| Formula | Space group | Case | Method | Remark | Result |
|---|---|---|---|---|---|
| ZrVZn4 | P63mc | (11-20) surface | r²SCAN | - | surface energy γ 1.7 J/m² |
| monoclinic Be19 Ge20 P38 Sn3 | P2 | - | r2SCANh | - | theoretical Eg 1.2 eV |
| tetragonal Cu1 Ga1 Pd2 | I4/mmm | - | r²SCAN | - | elastic shear modulus 60 GPa; modulus of elasticity in tension 160 GPa |
| NiSb2O6 | P42/mnm | - | HSE06 | - | volume 11 Å³/atom |
| CuInZrSeS2 | Cmcm | - | r²SCAN | - | formation energy from the elements -1.0 eV per atom |
| tetragonal Ag1 Cr8 Mg2 Pd9 Pt4 | P4/mmm | (001)-oriented surface | r²SCAN | on the Mg2PdAg side of (001), C next to Pd, O to Ag and Mg | dissociative adsorption barrier of gas-phase CO₂ (r2SCAN) 0.05 eV; activation barrier Ea for CO₂(ads) dissociation calculated with the r2SCAN functional 0.95 eV; transition-state (TS) energy for CO₂ splitting at the r2SCAN level 0.05 eV; r2SCAN dissociative adsorption energy of CO₂ (adjacent fragments) -0.51 eV |
| orthorhombic Al1 Ca1 Cr1 O4 | Pnma | - | r²SCAN | - | volume 10 Å³/atom |
| Hf2Ti7VN10 | Pm | - | r²SCAN | - | elastic shear modulus 186 GPa; modulus of elasticity in tension 457 GPa |
| KIn3Ga2O8 | R-3m | - | HSE06 | - | theoretical Eg 3.1 eV |
| tetragonal Al2 Ge1 Li2 Te6 | I-42d | - | r²SCAN | - | ε_elec from r2SCAN 7.24 |
| Ba7Cu8PtSi16O48 | P1 | - | HSE06 | the magnetic order is undecided | maximum atomic magnetic moment μ_max 0.74 Bohr magnetons; μ_0M_s 0.00 T; ferromagnetic stabilization energy relative to the lowest competing magnetic order -2 meV per magnetic atom |
| monoclinic Cu1 H2 O8 S2 | P2₁/c | - | r2SCAN+U+rVV10 | - | formation energy from the elements -1.3 eV per atom |
| trigonal Al2 Os1 Ru2 Ti1 | P-3m1 | - | r²SCAN | - | total magnetic moment per atom 0.0 μB per atom |
| monoclinic S3 Se4 Ta21 | Cm | - | r²SCAN | - | equilibrium crystal shape (ECS) elongation 1.04; Wulff shape flatness 18.80; dominant facet family's share of the equilibrium crystal shape (ECS) area 91 %; surface energy weighted by Wulff facet area fractions 0.25 J/m²; sphericity of the Wulff shape 0.31 |
| monoclinic Al1 Sc12 Se16 | P2/m | - | r²SCAN | - | area fraction of {100} facets in the Wulff shape 0.0 % |
| hexagonal Mo1 N2 Sc1 | P6₃/mmc | - | r²SCAN | - | formation energy from the elements -1.2 eV per atom |
| Tl2ZrO5 | Pnma | - | r²SCAN | - | elastic shear modulus 42 GPa; modulus of elasticity in tension 113 GPa |
| monoclinic O4 P1 Sb1 | P2₁/m | - | r2SCAN+rVV10 | - | formation energy from the elements -2.1 eV per atom |
| trigonal In19 Se18 | P-3m1 | - | r2SCAN+rVV10 | - | volume 32 Å³/atom |
| monoclinic Nb3 O20 V7 | Cm | (1-10)-oriented surface | r²SCAN | - | surface energy γ 0.9 J/m² |
| Cu2InGaS4 | I-4 | - | r2SCAN+rVV10 | - | elastic shear modulus 32 GPa; modulus of elasticity in tension 84 GPa |
| Mo17O24 | R-3 | - | r2SCAN+U | - | maximum atomic magnetic moment μ_max 1.69 Bohr magnetons; μ_0M_s 0.00 T |
| triclinic Br1 Cl4 I1 K2 Pb1 Sn1 | P-1 | (110)-oriented surface | r2SCAN+rVV10 | - | surface energy γ 0.2 J/m² |
| Y2CdGa3Ge | P-3m1 | - | r²SCAN | - | D_calc 6.28 g/cm3; energy relative to competing phases 30 meV/atom; cohesive energy Ec 3.72 eV per atom; D(EF) 0.36 per eV per atom |